DFT results

M06-SX predicts that a nickel substitutional on palladium (Ni<sub>Pd</sub>) (9-fold site) in Al<sub>6</sub>Pd<sub>4</sub>Ca in P-6m2 (1-in-12 replacement) has a near-Fermi-level density of states (DOS, window half-width ≈ 0.4 eV) of 0.247 states/eV per atom.
HSE06 hybrid DFT gives a neutral Te-on-Sb antisite in a sheet of MnSbTe (36-atom cell) a near-Fermi-level density of states (DOS, window half-width ≈ 0.4 eV) of 0.374 states/eV per atom, a spin polarisation in the vicinity of the Fermi level of 32.12 %, a total magnetic moment per cell of 37.68 μ_B and a largest local spin magnetic moment μ<sub>spin</sub> of 3.696 μ_B.
HSE06 hybrid DFT predicts that a hafnium substitutional on zirconium (Hf<sub>Zr</sub>) (6-fold site) in WZrC<sub>2</sub> in P3 (1-in-9 replacement) has a near-Fermi-level density of states (DOS, window half-width ≈ 0.4 eV) of 0.298 states/eV per atom.
HSE12s predicts that a neutral Ge-on-Ga antisite in Ca3Pd2Ga3Ge in P31m (27-atom cell) has a near-Fermi-level density of states (DOS, window half-width ≈ 0.4 eV) of 0.318 states/eV per atom.
DFT (PBEsol) predicts that ordered Ta<sub>0.5</sub>Nb<sub>0.5</sub>W in Pmmm has a near-Fermi-level density of states (DOS, window half-width ≈ 0.4 eV) of 0.723 states/eV per atom.
r²SCAN+SOC gives Ga substituting for Si in Pt5AgSi in P4/mmm (1 in 4) a near-Fermi-level density of states (DOS, window half-width ≈ 0.4 eV) of 0.709 states/eV per atom.
SOGGA11 gives BiCu<sub>3</sub>O<sub>4</sub> in Pm-3n a near-Fermi-level density of states (DOS, window half-width ≈ 0.4 eV) of 0.448 states/eV per atom.
r2SCAN meta-GGA predicts that a neutral W-on-Nb antisite (site 2 of 4) in Nb4W3 in P1 (35-atom cell) has a near-Fermi-level density of states (DOS, window half-width ≈ 0.4 eV) of 0.750 states/eV per atom.
DFT (PBEsol) predicts that neutral oxygen at an interstitial site (O<sub>i</sub>) in Au<sub>6</sub>SrBa<sub>2</sub> in P-31m (27-atom supercell) (remark: doubtful: the average over energy may be far from the value at the Fermi level itself, and can even change the other way) has a near-Fermi-level density of states (DOS, window half-width ≈ 0.4 eV) of 0.292 states/eV per atom.
BEEF-vdW gives Co5CuAl6 in Cmmm a near-Fermi-level density of states (DOS, window half-width ≈ 0.4 eV) of 0.506 states/eV per atom, a spin polarisation in the vicinity of the Fermi level of 13.61 % and a largest local spin magnetic moment μ<sub>spin</sub> of 0.394 μ_B.
HSE06 hybrid DFT predicts that RuNiGaAl in Pmmm has a near-Fermi-level density of states (DOS, window half-width ≈ 0.4 eV) of 0.185 states/eV per atom.
HISS gives Zr2InN in P21/m a near-Fermi-level density of states (DOS, window half-width ≈ 0.4 eV) of 0.417 states/eV per atom.
r2SCAN meta-GGA predicts that a neutral tungsten-on-cobalt antisite (W<sub>Co</sub>) in CoRu<sub>5</sub>MoW in Amm2 (32-atom supercell) has a near-Fermi-level density of states (DOS, window half-width ≈ 0.4 eV) of 0.870 states/eV per atom.
r²SCAN+SOC predicts that Hf<sub>5</sub>ScC<sub>6</sub> in C2/m has a near-Fermi-level density of states (DOS, window half-width ≈ 0.4 eV) of 0.221 states/eV per atom.
mBEEF predicts that Al<sub>3</sub>CuRuCo in I4/mmm (remark: doubtful: the average over energy may be far from the value at the Fermi level itself, and can even change the other way) has a near-Fermi-level density of states (DOS, window half-width ≈ 0.4 eV) of 0.293 states/eV per atom.
r2SCAN meta-GGA predicts that Sn<sub>3</sub>Cu<sub>7</sub>Pd<sub>2</sub> in Imm2 has a near-Fermi-level density of states (DOS, window half-width ≈ 0.4 eV) of 0.297 states/eV per atom.
r2SCAN meta-GGA predicts that a neutral zirconium monovacancy (V<sub>Zr</sub>) in CoZrMg in Cmcm (36-atom supercell) has a near-Fermi-level density of states (DOS, window half-width ≈ 0.4 eV) of 0.705 states/eV per atom, a spin polarisation in the vicinity of the Fermi level of -14.72 % and a largest local spin magnetic moment μ<sub>spin</sub> of 1.258 μ_B.
DFT-LDA predicts that Y3Ni2Zn in P4/mmm has a near-Fermi-level density of states (DOS, window half-width ≈ 0.4 eV) of 0.721 states/eV per atom.
DFT (PBEsol) predicts that a mercury substitutional on gold (Hg<sub>Au</sub>) in Zn<sub>4</sub>AuPd<sub>3</sub> in P4/mmm (1-in-4 replacement) has a near-Fermi-level density of states (DOS, window half-width ≈ 0.4 eV) of 0.282 states/eV per atom.
DFT (PBEsol) predicts that Ag substituting for Zn in SrPtCuZn in R3m (1 in 8) has a near-Fermi-level density of states (DOS, window half-width ≈ 0.4 eV) of 0.385 states/eV per atom.
optB88-vdW predicts that Ba3CaIr2O9 in P-3m1 has a near-Fermi-level density of states (DOS, window half-width ≈ 0.4 eV) of 0.502 states/eV per atom, a spin polarisation in the vicinity of the Fermi level of 2.39 % and a largest local spin magnetic moment μ<sub>spin</sub> of 0.930 μ_B.
DFT (PBEsol) gives Y6Rh5Cu in Cmmm a near-Fermi-level density of states (DOS, window half-width ≈ 0.4 eV) of 0.534 states/eV per atom, a G<sub>Hill</sub> of 36.19 GPa, a Young's modulus (Voigt–Reuss–Hill average) of 98.05 GPa, a Voigt-Reuss-Hill Poisson ratio ν<sub>VRH</sub> of 0.355, a longitudinal sound speed in the polycrystalline material of 4.512 km s⁻¹ and a polycrystalline transverse sound velocity of 2.141 km s⁻¹.
DFT (PBEsol) gives Cu<sub>4</sub>PtLa in F-43m a near-Fermi-level density of states (DOS, window half-width ≈ 0.4 eV) of 0.449 states/eV per atom.
DFT (PBEsol) predicts that Al<sub>3</sub>RhRu<sub>2</sub> in P4/mmm has a near-Fermi-level density of states (DOS, window half-width ≈ 0.4 eV) of 0.573 states/eV per atom.